[DFT (PBEsol)] orthorhombic NbNS (Immm, #71): N(E) within ~0.2 eV of E_F = 0.267 states/eV per atom, Voigt–Reuss–Hill shear modulus = 77.94 GPa, Young's modulus (Voigt–Reuss–Hill average) = 200.2 GPa, Poisson's ratio from the Hill-averaged bulk and shear moduli = 0.285, speed of sound (longitudinal, polycrystalline) = 6.886 km/s, v_t (polycrystal) = 3.778 km/s
[DFT (r2SCAN)] rhombohedral SrNiAuGa (R3m, #160): N(E) within ~0.2 eV of E_F = 0.505 states/eV per atom, ⟨v_F⟩ = 6.300 10⁵ m/s
[AM05+SOC] cubic Nb3Fe (Fm-3m, #225), lattice parameters set to Nb3Ru values: N(E) within ~0.2 eV of E_F = 0.762 states/eV per atom, highest spin moment of any atom = 0.009 Bohr magnetons
[hybrid DFT (HSE06)] rhombohedral TiTa5C3 (R3, #146): N(E) within ~0.2 eV of E_F = 0.245 states/eV per atom
[DFT-LDA] trigonal HfSeTe (P3m1, #156), (0001)-plane biaxial strain: +3%: N(E) within ~0.2 eV of E_F = 0.200 states/eV per atom, ⟨v_F⟩ = 3.420 10⁵ m/s, mean in-plane normal stress in the tension-positive convention = 2.893 GPa
[SCAN] hexagonal NbP2 (niobium diphosphide) (P6/mmm, #191): N(E) within ~0.2 eV of E_F = 0.605 states/eV per atom, ⟨v_F⟩ = 6.971 10⁵ m/s
[vdW-DF3-opt2] Pt2Mo-type VNi2, uniaxial ε_[001] = +3%, ε_⊥ = 0: N(E) within ~0.2 eV of E_F = 0.873 states/eV per atom, ⟨v_F⟩ = 3.430 10⁵ m/s, strain energy = 11.00 meV per atom, stress along the uniaxial loading direction (positive for tension) = 10.49 GPa
[DFT-LDA] tetragonal Ag2ScGe (P4/mmm, #123): N(E) within ~0.2 eV of E_F = 0.564 states/eV per atom, Voigt–Reuss–Hill shear modulus = 35.31 GPa, Young's modulus (Voigt–Reuss–Hill average) = 95.62 GPa, elastic stiffness c11 = 146.0 GPa, elastic stiffness c12 = 114.5 GPa, elastic stiffness c13 = 86.72 GPa
[BEEF-vdW] Heusler TaRu2Al: N(E) within ~0.2 eV of E_F = 0.029 states/eV per atom
[AM05] rhombohedral VTiCN (R3m, #160): N(E) within ~0.2 eV of E_F = 0.409 states/eV per atom, ⟨v_F⟩ = 4.391 10⁵ m/s
[optB86b-vdW] monoclinic Sc4CO (P2/m, #10) (remark: doubtful: the cells may differ in a second way, such as a distortion that only some of them made, so their differences needn't come from the stated change): N(E) within ~0.2 eV of E_F = 0.986 states/eV per atom
[hybrid DFT (HSE06)] rhombohedral La2Pd3Ge (R-3m, #166): N(E) within ~0.2 eV of E_F = 0.527 states/eV per atom